r2SCAN predicts that tetragonal Zr2Zn (I4/mmm, tetragonal) has an electrons per atom (filled shells, Zr 4d) of 3.2, a band centre from the Fermi level (filled shells, Zr 4d) of -1.56 eV, an electrons per atom (filled shells, Zn 3d) of 9.9 and a band centre from the Fermi level (filled shells, Zn 3d) of -7.33 eV.
r2SCAN+rVV10 predicts that triclinic C18H8BrCl2F3N4 (P-1, triclinic) has an electrons per atom (filled shells, C 2p) of 2.6, a band centre from the valence band top (filled shells, C 2p) of -5.21 eV, an electrons per atom (filled shells, H 1s) of 0.7, a band centre from the valence band top (filled shells, H 1s) of -6.11 eV, an electrons per atom (filled shells, N 2p) of 3.3 and a band centre from the valence band top (filled shells, N 2p) of -4.13 eV.
r2SCAN+rVV10 gives monoclinic Ba2RhZnN (P21/m, monoclinic) an electrons per atom (filled shells, N 2p) of 4.4 and a band centre from the Fermi level (filled shells, N 2p) of -2.67 eV.
r2SCAN gives Ba6Ru2ON6 (R-3) an electrons per atom (filled shells, Ba 5p) of 5.9, a band centre from the Fermi level (filled shells, Ba 5p) of -13.19 eV, an electrons per atom (filled shells, Ru 4d) of 6.1, a band centre from the Fermi level (filled shells, Ru 4d) of -3.91 eV, an electrons per atom (filled shells, O 2p) of 5.3 and a band centre from the Fermi level (filled shells, O 2p) of -3.25 eV.
r2SCAN predicts that tetragonal SrCu2Sb2 (I4/mmm, tetragonal) has an electrons per atom (filled shells, Cu 3d) of 9.8, a band centre from the Fermi level (filled shells, Cu 3d) of -3.40 eV, an electrons per atom (filled shells, Sb 5s) of 1.7, a band centre from the Fermi level (filled shells, Sb 5s) of -10.04 eV, an electrons per atom (filled shells, Sb 5p) of 4.2 and a band centre from the Fermi level (filled shells, Sb 5p) of -3.49 eV.
r2SCAN gives orthorhombic KHg(OCN)3 (Pnma, orthorhombic) an electrons per atom (filled shells, K 3p) of 6.0, a band centre from the valence band top (filled shells, K 3p) of -11.59 eV, an electrons per atom (filled shells, Hg 5d) of 9.8, a band centre from the valence band top (filled shells, Hg 5d) of -5.09 eV, an electrons per atom (filled shells, C 2p) of 1.8 and a band centre from the valence band top (filled shells, C 2p) of -5.09 eV.
r2SCAN predicts that monoclinic K2ThMo3O12 (C2/c, monoclinic) has an electrons per atom (filled shells, Mo 4d) of 3.4, a band centre from the valence band top (filled shells, Mo 4d) of -4.17 eV, an electrons per atom (filled shells, O 2p) of 4.7 and a band centre from the valence band top (filled shells, O 2p) of -2.47 eV.
r2SCAN predicts that rhombohedral ZrH2S (R3m, rhombohedral) has an electrons per atom (filled shells, Zr 4d) of 2.8, a band centre from the valence band top (filled shells, Zr 4d) of -4.55 eV, an electrons per atom (filled shells, H 1s) of 1.1, a band centre from the valence band top (filled shells, H 1s) of -5.43 eV, an electrons per atom (filled shells, S 3p) of 4.6 and a band centre from the valence band top (filled shells, S 3p) of -3.72 eV.
r2SCAN gives orthorhombic La2NiCu3 (Pmm2, orthorhombic) an electrons per atom (filled shells, La 5d) of 2.4, a band centre from the Fermi level (filled shells, La 5d) of -2.31 eV, an electrons per atom (filled shells, La 4f) of 0.2, a band centre from the Fermi level (filled shells, La 4f) of -1.88 eV, an electrons per atom (filled shells, Ni 3d) of 8.9 and a band centre from the Fermi level (filled shells, Ni 3d) of -1.58 eV.
r2SCAN+rVV10 predicts that monoclinic C14H19NO4S (P21, monoclinic) has an electrons per atom (filled shells, C 2p) of 2.7, a band centre from the valence band top (filled shells, C 2p) of -4.83 eV, an electrons per atom (filled shells, H 1s) of 0.6, a band centre from the valence band top (filled shells, H 1s) of -5.28 eV, an electrons per atom (filled shells, O 2p) of 4.5 and a band centre from the valence band top (filled shells, O 2p) of -3.86 eV.
r2SCAN+rVV10 gives triclinic C22H4F10N4O2 (P-1, triclinic) an electrons per atom (filled shells, C 2p) of 2.3, a band centre from the valence band top (filled shells, C 2p) of -5.70 eV, an electrons per atom (filled shells, H 1s) of 0.7, a band centre from the valence band top (filled shells, H 1s) of -5.77 eV, an electrons per atom (filled shells, O 2p) of 4.1 and a band centre from the valence band top (filled shells, O 2p) of -6.23 eV.
r2SCAN gives monoclinic MgSc2NbN4 (P2/m, monoclinic) an electrons per atom (filled shells, Sc 3d) of 1.5, a band centre from the Fermi level (filled shells, Sc 3d) of -3.99 eV, an electrons per atom (filled shells, Nb 4d) of 3.1, a band centre from the Fermi level (filled shells, Nb 4d) of -4.61 eV, an electrons per atom (filled shells, N 2p) of 4.3 and a band centre from the Fermi level (filled shells, N 2p) of -4.13 eV.
r2SCAN+rVV10 predicts that orthorhombic C6H8N2NiO4S (Cmcm, orthorhombic) has an electrons per atom (filled shells, N 2p) of 4.0, a band centre from the valence band top (filled shells, N 2p) of -6.51 eV, an electrons per atom (filled shells, H 1s) of 0.6, a band centre from the valence band top (filled shells, H 1s) of -6.90 eV, an electrons per atom (filled shells, Ni 3d) of 8.3 and a band centre from the valence band top (filled shells, Ni 3d) of -1.89 eV.
r2SCAN predicts that hexagonal LaPt6Ga4 (P-6m2, hexagonal) has an electrons per atom (filled shells, La 5d) of 2.1, a band centre from the Fermi level (filled shells, La 5d) of -3.12 eV, an electrons per atom (filled shells, La 4f) of 0.2, a band centre from the Fermi level (filled shells, La 4f) of -2.33 eV, an electrons per atom (filled shells, Pt 5d) of 9.0 and a band centre from the Fermi level (filled shells, Pt 5d) of -3.57 eV.
r2SCAN+rVV10 predicts that orthorhombic Au2O(TeO3)2 (Pba2, orthorhombic) has an electrons per atom (filled shells, Au 5d) of 8.8, a band centre from the valence band top (filled shells, Au 5d) of -3.78 eV, an electrons per atom (filled shells, Te 5s) of 1.4, a band centre from the valence band top (filled shells, Te 5s) of -8.66 eV, an electrons per atom (filled shells, Te 5p) of 1.9 and a band centre from the valence band top (filled shells, Te 5p) of -4.68 eV.
r2SCAN+rVV10 gives monoclinic Tl3Hg2USe6 (C2/m, monoclinic) an electrons per atom (filled shells, U 5f) of 2.9, a band centre from the valence band top (filled shells, U 5f) of -0.70 eV, an electrons per atom (filled shells, Se 4p) of 4.5 and a band centre from the valence band top (filled shells, Se 4p) of -2.03 eV.
r2SCAN+rVV10 gives orthorhombic BaLaAgS3 (Pnma, orthorhombic) an electrons per atom (filled shells, Ag 4d) of 9.8, a band centre from the valence band top (filled shells, Ag 4d) of -3.74 eV, an electrons per atom (filled shells, Ba 5p) of 6.0, a band centre from the valence band top (filled shells, Ba 5p) of -12.44 eV, an electrons per atom (filled shells, La 5d) of 1.7 and an electrons per atom (filled shells, La 4f) of 0.2.
r2SCAN gives KBiZn4O7 (P63mc) an electrons per atom (filled shells, K 3p) of 6.0, a band centre from the valence band top (filled shells, K 3p) of -12.00 eV, an electrons per atom (filled shells, Bi 6s) of 1.0, a band centre from the valence band top (filled shells, Bi 6s) of -9.14 eV, an electrons per atom (filled shells, Bi 6p) of 1.1 and a band centre from the valence band top (filled shells, Bi 6p) of -4.32 eV.
r2SCAN+U+rVV10 gives trigonal TlScVCl6 (P-31c, trigonal) an electrons per atom (filled shells, Tl 6s) of 2.0, a band centre from the valence band top (filled shells, Tl 6s) of -4.19 eV, an electrons per atom (filled shells, Tl 6p) of 0.7, an electrons per atom (filled shells, Sc 3d) of 1.5, an electrons per atom (filled shells, V 3d) of 3.6 and a band centre from the valence band top (filled shells, V 3d) of -0.86 eV.
r2SCAN+U predicts that monoclinic Co(VO)2(PO4)2 (P21/c, monoclinic) has an electrons per atom (filled shells, Co 3d) of 7.1, a band centre from the valence band top (filled shells, Co 3d) of -3.16 eV, an electrons per atom (filled shells, V 3d) of 3.0, a band centre from the valence band top (filled shells, V 3d) of -3.49 eV, an electrons per atom (filled shells, P 3p) of 1.0 and a band centre from the valence band top (filled shells, P 3p) of -6.42 eV.
r2SCAN predicts that Heusler Ni2NbGa has an electrons per atom (filled shells, Ga 4p) of 2.6 and a band centre from the Fermi level (filled shells, Ga 4p) of -3.81 eV.
r2SCAN predicts that monoclinic La2RuGe2 (C2/m, monoclinic) has an electrons per atom (filled shells, La 5d) of 2.1, a band centre from the Fermi level (filled shells, La 5d) of -1.96 eV, an electrons per atom (filled shells, La 4f) of 0.2, a band centre from the Fermi level (filled shells, La 4f) of -1.48 eV, an electrons per atom (filled shells, Ru 4d) of 7.4 and a band centre from the Fermi level (filled shells, Ru 4d) of -2.10 eV.
r2SCAN predicts that monoclinic LiSrAsS3 (P21/c, monoclinic) has an electrons per atom (filled shells, As 4s) of 1.8, a band centre from the valence band top (filled shells, As 4s) of -10.26 eV, an electrons per atom (filled shells, As 4p) of 2.8, an electrons per atom (filled shells, S 3p) of 5.0 and a band centre from the valence band top (filled shells, S 3p) of -1.99 eV.
r2SCAN predicts that rhombohedral BaLa2Ag2In2 (R-3m, rhombohedral) has an electrons per atom (filled shells, Ba 5p) of 5.9, a band centre from the Fermi level (filled shells, Ba 5p) of -13.98 eV, an electrons per atom (filled shells, La 5d) of 2.3, a band centre from the Fermi level (filled shells, La 5d) of -1.46 eV, an electrons per atom (filled shells, La 4f) of 0.1 and a band centre from the Fermi level (filled shells, La 4f) of -1.01 eV.
r2SCAN+rVV10 gives As2Se3 (P-1) an electrons per atom (filled shells, As 4s) of 1.8, a band centre from the valence band top (filled shells, As 4s) of -10.57 eV, an electrons per atom (filled shells, As 4p) of 2.9, an electrons per atom (filled shells, Se 4p) of 4.3 and a band centre from the valence band top (filled shells, Se 4p) of -2.67 eV.
r2SCAN+rVV10 predicts that monoclinic Ba2AuSb2 (C2/m, monoclinic) has an electrons per atom (filled shells, Ba 5p) of 6.0, a band centre from the Fermi level (filled shells, Ba 5p) of -14.16 eV, an electrons per atom (filled shells, Au 5d) of 9.8, a band centre from the Fermi level (filled shells, Au 5d) of -5.11 eV, an electrons per atom (filled shells, Sb 5s) of 1.8 and a band centre from the Fermi level (filled shells, Sb 5s) of -9.41 eV.
r2SCAN predicts that Ag3Zr2F14 (P-1) has an electrons per atom (filled shells, Ag 4d) of 9.3, a band centre from the valence band top (filled shells, Ag 4d) of -2.11 eV, an electrons per atom (filled shells, Zr 4d) of 1.5, a band centre from the valence band top (filled shells, Zr 4d) of -4.18 eV, an electrons per atom (filled shells, F 2p) of 5.6 and a band centre from the valence band top (filled shells, F 2p) of -3.16 eV.
r2SCAN predicts that Sr3Al5 (P63/mmc) has an electrons per atom (filled shells, Al 3p) of 2.6 and a band centre from the Fermi level (filled shells, Al 3p) of -2.23 eV.
r2SCAN+rVV10 predicts that monoclinic Cs2NpPuSe4 (P2/m, monoclinic) has an electrons per atom (filled shells, Cs 5p) of 6.0, a band centre from the valence band top (filled shells, Cs 5p) of -9.58 eV, an electrons per atom (filled shells, Np 6d) of 1.9, an electrons per atom (filled shells, Np 5f) of 4.2, a band centre from the valence band top (filled shells, Np 5f) of -0.71 eV and an electrons per atom (filled shells, Pu 6d) of 2.0.
r2SCAN predicts that trigonal BiPtTeO6 (P-31c, trigonal) has an electrons per atom (filled shells, Bi 6s) of 1.8, a band centre from the Fermi level (filled shells, Bi 6s) of -10.62 eV, an electrons per atom (filled shells, Bi 6p) of 1.3, a band centre from the Fermi level (filled shells, Bi 6p) of -5.84 eV, an electrons per atom (filled shells, Pt 5d) of 7.7 and a band centre from the Fermi level (filled shells, Pt 5d) of -5.18 eV.
r2SCAN gives trigonal TlMnTeO6 (P312, trigonal) an electrons per atom (filled shells, Te 5s) of 0.7, a band centre from the Fermi level (filled shells, Te 5s) of -11.11 eV, an electrons per atom (filled shells, Te 5p) of 1.2, a band centre from the Fermi level (filled shells, Te 5p) of -7.05 eV, an electrons per atom (filled shells, O 2p) of 4.9 and a band centre from the Fermi level (filled shells, O 2p) of -4.40 eV.
r2SCAN+U predicts that orthorhombic FeZrF6 (Immm, orthorhombic) has an electrons per atom (filled shells, Fe 3d) of 6.1, a band centre from the valence band top (filled shells, Fe 3d) of -3.35 eV, an electrons per atom (filled shells, Zr 4d) of 1.5, a band centre from the valence band top (filled shells, Zr 4d) of -6.40 eV, an electrons per atom (filled shells, F 2p) of 5.6 and a band centre from the valence band top (filled shells, F 2p) of -5.44 eV.